First-principles data

Formula; System; Theory; Remark; Quadrupole coupling C_Q of ²H [MHz]; Field-gradient asymmetry η
amorphous ternary oxide containing indium and zinc in a mole ratio of 2 to 1; "H atom (neighbours In at 1.89 Å (which has 4 O), In at 2.08 Å (5 O); nearest O at 2.67 and 2.85 Å) at an O vacancy holding one H (charge +1; as H on metal; the missing O was bonded to 3 In and 1 Zn; nearest metals In at 2.0 Å, Zn at 2.2 Å, In at 2.2 Å, In at 2.7 Å and Zn at 3.3 Å)"; LAK on r2SCAN geometries; "such values missed their lab check, which had only other elements; a learned potential made the glass"; 0.043; 0.46
a-InGaZnO (In:Ga:Zn = 3:1:2); "H atom (of a hydroxyl; nearest O at 0.967 and 2.69 Å; its O has Zn at 2.07 Å (which has 4 O), Zn at 2.07 Å (4 O), In at 2.26 Å (6 O)) at an O vacancy holding two H (charge +2; as one H on metal and a hydroxyl; the missing O was bonded to 4 In; nearest metals In at 2.1 Å, In at 2.3 Å, In at 2.3 Å, In at 2.6 Å and Ga at 3.5 Å)"; r²SCAN; "such values missed their lab check, which had only other elements; a learned potential made the glass"; 0.303; 0.02
amorphous ternary oxide containing indium and zinc in a mole ratio of 1 to 2; "H atom (neighbours Zn at 1.66 Å (which has 3 O), In at 2.06 Å (5 O); nearest O at 2.65 and 2.75 Å) at an O vacancy holding one H (charge -1; as H on metal; the missing O was bonded to 2 In and 2 Zn; nearest metals Zn at 1.9 Å, In at 2.1 Å, Zn at 2.4 Å, In at 2.5 Å and Zn at 2.9 Å)"; LAK on r2SCAN geometries; "such values missed their lab check, which had only other elements; a learned potential made the glass; it may ionize in a larger cell; metals trap two of the electrons, and in HSE06 such forms are almost never as stable as charge +1; includes a lasting rearrangement of the glass"; 0.047; 0.40
amorphous In-Zn oxide (In:Zn = 1:5); "H atom (of a hydroxyl; nearest O at 1.002 and 1.60 Å; its O has Zn at 1.98 Å (which has 3 O), Zn at 2.02 Å (4 O), Zn at 2.34 Å (6 O)) at interstitial H (charge -1; as a hydroxyl; nearest metals Zn at 2.4 Å, Zn at 2.5 Å, Zn at 2.7 Å, Zn at 2.8 Å and Zn at 2.8 Å)"; HSE06 on r2SCAN geometries; "such values missed their lab check, which had only other elements; a learned potential made the glass; it may ionize in a larger cell; metals trap two of the electrons, and in HSE06 such forms are almost never as stable as charge +1"; 0.189; 0.07
amorphous ternary oxide containing indium and gallium in a mole ratio of 2 to 1; "H atom (of a hydroxyl; nearest O at 0.980 and 1.84 Å; its O has In at 2.18 Å (which has 4 O), In at 2.23 Å (6 O), In at 2.32 Å (7 O)) at interstitial H (charge -1; as a hydroxyl; nearest metals In at 2.6 Å, In at 2.8 Å, In at 2.8 Å, In at 2.8 Å and Ga at 2.8 Å)"; LAK on r2SCAN geometries; "such values missed their lab check, which had only other elements; a learned potential made the glass; metals trap two of the electrons, and in HSE06 such forms are almost never as stable as charge +1; includes a lasting rearrangement of the glass"; 0.243; 0.05
amorphous In-Ga-Zn oxide (In:Ga:Zn = 2:1:3); "H atom (neighbours Zn at 1.69 Å (which has 3 O), In at 1.96 Å (5 O); nearest O at 2.78 and 2.80 Å) at an O vacancy holding one H (charge +1; as H on metal; the missing O was bonded to 1 In, 1 Ga and 1 Zn; nearest metals Zn at 1.9 Å, In at 2.2 Å, In at 3.0 Å, Zn at 3.1 Å and Zn at 3.1 Å)"; HSE06 on r2SCAN geometries; "such values missed their lab check, which had only other elements; a learned potential made the glass; includes a lasting rearrangement of the glass; the sign means little, as η is near 1"; 0.035; 0.96
amorphous ternary oxide containing indium and gallium in a mole ratio of 1 to 5; "H atom (of a hydroxyl; nearest O at 0.987 and 1.68 Å; its O has Ga at 1.84 Å (which has 4 O), In at 2.10 Å (6 O)) at interstitial H (charge -1; as a hydroxyl; nearest metals Ga at 2.2 Å, In at 2.6 Å, Ga at 2.8 Å, Ga at 2.8 Å and Ga at 3.1 Å)"; LAK on r2SCAN geometries; "such values missed their lab check, which had only other elements; a learned potential made the glass; metals trap two of the electrons, and in HSE06 such forms are almost never as stable as charge +1; includes a lasting rearrangement of the glass"; 0.218; 0.10